r²SCAN+rVV10//rev-vdW-DF2 predicts that a (101)-oriented surface of hafnium monosilicide (HfSi) (space group Pnma, #62) (outer planes as cut: Hf/HfSi/Si/Si at depths of 0.0/1.1/1.5/2.3 Å, axes: 6.9 × 3.8 × 5.2 Å) (remark: not checked against measurements) has an electron work function of 3.38 eV.
optB88-vdW//rev-vdW-DF2 predicts that the (102) surface of RhSi (space group Pnma) (outer planes as cut: Rh/Rh/Si/Rh at depths of 0.0/0.5/1.1/1.4 Å, axes: 5.6 × 3.1 × 6.4 Å) (remark: not checked against measurements) has an electron work function of 4.58 eV.